DFT results

PBEsol gives GaInPSb in P2_1/m (at the lattice parameters of InAlPSb) an average nearest-neighbor distance of 2.586 angstrom and a mean distance between the gallium site and the 4 closest atoms of 2.467 angstrom.
r²SCAN predicts that TiPt4Al in Cmmm (on the lattice of TiCu4Al) has an average nearest-neighbor distance of 2.509 angstrom and a mean distance between the platinum site and the 14 closest atoms of 2.724 angstrom.
r²SCAN+D3(BJ) gives Ti3S3Se2Te in R3 (at the lattice parameters of Hf3S3Se2Te) an average nearest-neighbor distance of 2.526 angstrom and a mean distance between the titanium site and the 6 closest atoms of 2.574 angstrom.
PBEsol gives InSnBi in F-43m (on the lattice of AgSnBi) an average nearest-neighbor distance of 2.957 angstrom and a mean distance between the indium site and the 8 closest atoms of 2.957 angstrom.
r²SCAN gives Cd3STe2 in C2 (at the lattice parameters of Hg3STe2) an average nearest-neighbor distance of 2.786 angstrom and a mean distance between the Cd site and its first-shell neighbors of 2.815 angstrom.
r²SCAN predicts that Ca2CoO3 in P-3m1 (on the lattice of Ca2MnO3) has an average nearest-neighbor distance of 2.309 angstrom and a mean distance between the cobalt site and the 6 closest atoms of 2.233 angstrom.
r²SCAN gives Sc2InAl3N6 in P-3m1 (+1.6% biaxial strain in the (0001) plane, other dimensions held) an average nearest-neighbor distance of 2.147 angstrom, a shortest bond length from Sc to its first coordination sphere of 2.229 angstrom and a distance from scandium to the furthest atom in its first coordination sphere of 2.230 angstrom.
rVV10 gives SnSTe in P-6m2 (on the lattice of TiSTe) an average nearest-neighbor distance of 2.862 angstrom and a mean distance between the tin site and the 6 closest atoms of 2.862 angstrom.
PBEsol predicts that Cu5Rh in P4/mmm (at the lattice parameters of AuCu5) has an average nearest-neighbor distance of 2.546 angstrom and a mean distance between the rhodium site and the 12 closest atoms of 2.640 angstrom.
r²SCAN predicts that Cd5SSe3Te in R3m (+2.4% strain along [11-20], no Poisson relaxation) has an average nearest-neighbor distance of 2.657 angstrom, a shortest bond length from S to its first coordination sphere of 2.551 angstrom and a distance from sulfur to the furthest atom in its first coordination sphere of 2.647 angstrom.
HSE06 predicts that Ag2CoSnS4 in I-42m (+1.6% biaxial strain in the (100) plane, other dimensions held) has an average nearest-neighbor distance of 2.436 angstrom, a shortest bond length from S to its first coordination sphere of 2.372 angstrom and a distance from sulfur to the furthest atom in its first coordination sphere of 2.598 angstrom.
r²SCAN predicts that SrPt3P in I4mm (on the lattice of CaPt3P) has an average nearest-neighbor distance of 2.428 angstrom and a mean distance between the strontium site and the 16 closest atoms of 3.213 angstrom.
r²SCAN predicts that BiAu4Ca4Sb3 in P-43m (at the lattice parameters of Sr4Au4BiSb3) has an average nearest-neighbor distance of 3.035 angstrom and a mean distance between the calcium site and the 4 closest atoms of 3.050 angstrom.
HSE06 predicts that KCd2BO3BrCl in R3 (on the lattice of RbCd2BO3BrCl) has an average nearest-neighbor distance of 2.032 angstrom and a mean distance between the potassium site and the 6 closest atoms of 3.413 angstrom.
r²SCAN gives SnSi4O9 in C2 (at the lattice parameters of SnGe4O9) an average nearest-neighbor distance of 1.699 angstrom and a mean distance between the Si site and its first-shell neighbors of 1.734 angstrom.
HSE06 gives CdRbSb in P6_3/mmc (at the lattice parameters of CsCdSb) an average nearest-neighbor distance of 3.248 angstrom and a mean distance between the rubidium site and the 12 closest atoms of 4.114 angstrom.
r²SCAN gives RbKCaH4 in I4mm (+3.6% shear strain between [001] and [100]) an average nearest-neighbor distance of 2.409 angstrom, a shortest bond length from Rb to its first coordination sphere of 2.801 angstrom and a distance from rubidium to the furthest atom in its first coordination sphere of 3.155 angstrom.
HSE06 gives TlAg2PO4 in I-42m (at the lattice parameters of Na2TlPO4) an average nearest-neighbor distance of 1.904 angstrom and a mean distance between the silver site and the 4 closest atoms of 2.334 angstrom.
r²SCAN predicts that ZnNbSc2 in P4/mmm (at the lattice parameters of Sc2ZrZn) has an average nearest-neighbor distance of 3.016 angstrom and a mean distance between the niobium site and the 12 closest atoms of 3.170 angstrom.
r²SCAN gives In4Sr in I4/mmm (at the lattice parameters of KIn4) an average nearest-neighbor distance of 3.090 angstrom and a mean distance between the strontium site and the 16 closest atoms of 3.860 angstrom.
r²SCAN gives Ga7PAs6 in I-4m2 (at the lattice parameters of Ga7PSb6) an average nearest-neighbor distance of 2.610 angstrom and a mean distance between the arsenic site and the 4 closest atoms of 2.622 angstrom.
r²SCAN gives Ge2SO3 in P2_1 (remark: doubtful: two programs disagree under PBEsol) an average nearest-neighbor distance of 1.821 angstrom and a mean interatomic distance between oxygen and its 2 nearest neighbouring atoms of 1.754 angstrom.
r²SCAN predicts that Mo4W3Ta in Pmmm (at the lattice parameters of TaNb3Mo4) has an average nearest-neighbor distance of 2.769 angstrom and a mean distance between the tungsten site and the 8 closest atoms of 2.780 angstrom.
r²SCAN predicts that Cd2Mg2CsAs3 in Pmmm (at the lattice parameters of CsMg2Zn2As3) has an average nearest-neighbor distance of 2.772 angstrom and a mean distance between the cadmium site and the 8 closest atoms of 2.872 angstrom.